| formula | space group | theory | g(EF) [per eV per atom] |
|---|---|---|---|
| Sc6C2Bi3 | I4/mmm | r2SCAN meta-GGA | 0.37 |
| Hf3RuAl3Ge2 | P-62m | r2SCAN meta-GGA | 0.50 |